Computed values

[RPBE] Si DB backed by three Si atoms near the Si(001)/SiO2 interface, interface model 3, 0.8 Å into the Si from interface 2, total charge 0, reaction: Si• + H2O → Si-OH + H (remark: one path at one site in one model; the bonds that change differ from those named; the released atom ends up bonded, not free; an end point may not be fully relaxed; not checked against measurements): relative energy of the transition state (zero: separated neutral dangling bond and H2O gas molecule) = 1.32 eV